Crystal  Space group  Method  Remark  Enthalpy of mixing ΔH_mix from the Pmm2 end members Ir₂Co₃Ag and Ir₂Co₃Rh [meV per atom]
orthorhombic AgCo₆Ir₄Rh  Fmm2, orthorhombic  GAM  doubtful: it includes the strain energy of another functional's geometry  14.53